Computed values

Calculations on Zr(NEt2)4 adsorbed on α-cristobalite SiO2(101) with 4.9 single silanols per nm² (coverage 0.61 per nm², reacted: ZrC16H42N4 (with H2 from the surface, on O)) with ωB97M-V//r²SCAN+rVV10 (remark: the same calculation in r2SCAN+rVV10 missed its lab check; other products may be lower) yield a reactive adsorption energy relative to the gas-phase molecule (negative = exothermic) of -2.66 eV.
With r²SCAN+rVV10, we obtain for N$_{2}$O adsorbed on H-terminated Si(100)-(2×1) with one H per dimer atom (coverage 0.85 per nm², reacted: split into N2 (unbound) and O (on Si), 1 N-O bond opened) (remark: not checked against measurements; other products may be lower) a reactive adsorption energy relative to the gas-phase molecule (negative = exothermic) of -4.52 eV.
With HSE06-D3//r²SCAN+rVV10, we obtain for SiMe3Cl adsorbed on aminated monoclinic HfO2(001), with 3.8 bridging NH2 and 3.8 bridging OH per nm² (coverage 0.95 per nm², reacted: split into SiC3H9 (on N) and Cl (on Hf), 1 Si-Cl bond opened) (remark: not checked against measurements; the surface is metastable, as it has a lower form; other products may be lower) a reactive adsorption energy relative to the gas-phase molecule (negative = exothermic) of -1.26 eV.